Computed values

Calculations on the S_As–Zn_Ga center in CuAu-I ordered InGaAs2 (P-4m2) (mostly random alloy modeled as a (001) monolayer superlattice of In and Ga, 0 charge state, Cs point symmetry) with RPBE at r2SCAN's lattice yield a S-Ga bond distance at the defect in the 64-site cell with one k-point of 2.463 Å.